DFT results

monoclinic HfO2 (space group P21/c), Se on O's site, in its lowest form at each charge
functional: hybrid DFT (HSE06)
remark: the supercell may bias an open shell's anisotropy; not checked against measurements
(0/-1) charge transition level above the VBM at -1.5% hydrostatic volume change: 5.562 eV
(0/-1) charge transition level above the VBM at +1.5% hydrostatic volume change: 5.464 eV
ε(0/-1) − E_VBM at -2% biaxial (001) strain: 5.583 eV
ε(0/-1) − E_VBM at +2% biaxial (001) strain: 5.460 eV
thermodynamic transition level ε(0/-1) relative to the valence band maximum, uniaxial stress along [100] giving -1% strain: 5.562 eV
thermodynamic transition level ε(0/-1) relative to the valence band maximum, uniaxial stress along [100] giving +1% strain: 5.451 eV